Calculated properties

Within PET-OMat-S (machine-learned potential), ReO3-type tungsten trioxide (under biaxial strain of +1% in the (001) plane, other dimensions fixed) is found to have a lowest optical phonon at the zone centre (negative if imaginary) of -102.2 cm⁻¹. BaMgOS (space group Cmcm) was studied in r2SCAN, where its lowest optical phonon at the zone centre (negative if imaginary) equals 61.70 cm⁻¹, its mean electronic relative permittivity equals 4.099 and its long-wavelength refractive index (mean over directions) equals 2.025. Within LDA, In₃P₂Sb (space group P3m1) is found to have a lowest optical phonon at the zone centre (negative if imaginary) of 35.34 cm⁻¹. As₂In₃P (space group P3m1) ([0001] axis strained uniaxially by +2%) was studied in PBE, where its lowest optical phonon at the zone centre (negative if imaginary) equals 38.34 cm⁻¹. wurtzite indium antimonide (space group P6₃mc) was studied in PBEsol, where its lowest optical phonon at the zone centre (negative if imaginary) equals 27.95 cm⁻¹. O₆S₂Sn (space group Pa3̄) was studied in LDA, where its lowest optical phonon at the zone centre (negative if imaginary) equals -45.48 cm⁻¹. Within MACE-MPA-0+D3(BJ) (machine-learned potential), rutile SnO2 (space group P42/mnm) (at 12 GPa) is found to have a lowest optical phonon at the zone centre (negative if imaginary) of -34.42 cm⁻¹. Within SevenNet-0 (machine-learned potential), Ba₃O₉Sn₂Ta (space group P4/mmm) is found to have a lowest optical phonon at the zone centre (negative if imaginary) of 61.63 cm⁻¹. Within PBE+D3(BJ), ordered In₀.₅Ga₀.₅Se (space group R3m) (under biaxial strain of -2.4% in the (0001) plane, other dimensions fixed) is found to have a lowest optical phonon at the zone centre (negative if imaginary) of 47.05 cm⁻¹. Within PBEsol, orthorhombic tridymite (silica) (space group C222₁) is found to have a lowest optical phonon at the zone centre (negative if imaginary) of 41.14 cm⁻¹. Within PET-OMAD-S (machine-learned potential), HgLi₄Rh₂Si (space group R3m) is found to have a lowest optical phonon at the zone centre (negative if imaginary) of 64.24 cm⁻¹. Si₂TaZr (space group Pmc2₁) was studied in PET-MAD-S 1.6 (machine-learned potential), where its lowest optical phonon at the zone centre (negative if imaginary) equals 111.0 cm⁻¹. rock-salt titanium nitride (space group Fm3̄m) (+2.4% biaxial strain parallel to (001)) was studied in GFN1-xTB (tight binding), where its lowest optical phonon at the zone centre (negative if imaginary) equals 224.7 cm⁻¹. NNbTa (space group P3m1) was studied in PBE, where its lowest optical phonon at the zone centre (negative if imaginary) equals 124.7 cm⁻¹. AsBiGa₂ (space group P4̄m2) was studied in AM05, where its lowest optical phonon at the zone centre (negative if imaginary) equals 46.66 cm⁻¹. Within r2SCAN, Al₂O₆SrZr (space group I4̄2m) is found to have a lowest optical phonon at the zone centre (negative if imaginary) of -233.0 cm⁻¹.